Computed values

LAK on r2SCAN geometries predicts that an O atom (bonded to 2 Ga and 1 Zn; to 2 Ga and 2 Zn without the defect; 2.12 Å from the defect) at interstitial H (charge -1; as a hydroxyl; nearest metals Ga at 2.5 Å, Zn at 2.6 Å, Ga at 2.7 Å, Zn at 2.7 Å and Zn at 2.7 Å) in gallium zinc oxide (amorphous, 1 Ga per 2 Zn) (remark: such values missed their lab check; a learned potential made the glass; metals trap two of the electrons, and in HSE06 such forms are almost never as stable as charge +1) has a quadrupole coupling C_Q of ¹⁷O of 4.07 MHz.